W5Ta2 (R-3m)
functional: PBEsol
incompressibility: 290 GPa

AlIn2La (P4/mmm)
functional: HSE12s
incompressibility: 58 GPa

AlZnScO4 (R3m)
functional: PET-OMAD-S (machine-learned potential)
incompressibility: 180 GPa

La3H3I2ClBr3 (Cm)
functional: PET-OMat-S+D3(BJ) (machine-learned potential)
incompressibility: 24 GPa

MnTa2 (P21/m)
functional: HSE06
incompressibility: 219 GPa

AuLa2Ca (R-3m)
functional: HSE06
incompressibility: 20 GPa

Cu2RhPt (Cmmm)
functional: PBEsol
incompressibility: 224 GPa

SrMg2Sn2 (I4/mmm)
functional: MACE-MPA-0 (machine-learned potential)
incompressibility: 35 GPa